{"compound": "sublimation Ti2(C11H17)2F6(s) → Ti2(C11H17)2F6(g) (C11H17 has SMILES CCc1c(C)c(C)[c-](C)c1C)", "system": "8 formula units per primitive cell of the P21/c molecular crystal", "method": "rev-vdW-DF2", "remark": "this method missed its lab check on differences between like compounds; this functional's sublimation energies depend on the pseudopotentials", "ΔE_sub (static, no vibrations) [kJ mol⁻¹]": 156.8, "ΔH_sub(298 K) estimated as ΔE_static − 2RT [kJ mol⁻¹]": 151.8, "static sublimation energy without molecular relaxation [kJ mol⁻¹]": 164.2, "energy change on relaxing an isolated molecule from its crystal geometry [kJ mol⁻¹]": -7.4}
{"compound": "solid Yb(C2H12B2N)2(thf)2 (C2H12B2N has SMILES [BH3-][N+]([BH3-])(C)C)", "system": "4 formula units per primitive cell of the P21/c molecular crystal", "method": "PBE0-D4//rev-vdW-DF2", "remark": "the same calculation in rev-vdW-DF2 missed its lab check on differences between like compounds; the crystal's bond lengths may be wrong, to judge by measurements", "ΔE_sub (static, no vibrations) [kJ mol⁻¹]": 127.6, "ΔH_sub(298 K) estimated as ΔE_static − 2RT [kJ mol⁻¹]": 122.7, "D4 London dispersion contribution to the sublimation energy (no vibrations) [kJ mol⁻¹]": 123.3}
{"compound": "solid Ti(C12H21Si)2(NH2) (C12H21Si has SMILES Cc1c(C)c([Si](C)(C)C)[c-](C)c1C)", "system": "2 formula units per primitive cell of the P-1 molecular crystal", "method": "PBE0-D4//rev-vdW-DF2", "remark": "the same calculation in rev-vdW-DF2 missed its lab check on differences between like compounds", "ΔE_sub (static, no vibrations) [kJ mol⁻¹]": 124.4, "ΔH_sub(298 K) estimated as ΔE_static − 2RT [kJ mol⁻¹]": 119.4, "D4 London dispersion contribution to the sublimation energy (no vibrations) [kJ mol⁻¹]": 151.7}
{"compound": "solid Cr(C9H14Si)2 (C9H14Si has SMILES C[Si](C)(C)c1ccccc1)", "system": "molecular P212121 phase with a 4-formula-unit primitive cell", "method": "r2SCAN-D4//rev-vdW-DF2", "remark": "the same calculation in rev-vdW-DF2 missed its lab check on differences between like compounds", "ΔE_sub (static, no vibrations) [kJ mol⁻¹]": 109.1, "ΔH_sub(298 K) estimated as ΔE_static − 2RT [kJ mol⁻¹]": 104.1, "D4 London dispersion contribution to the sublimation energy (no vibrations) [kJ mol⁻¹]": 78.6}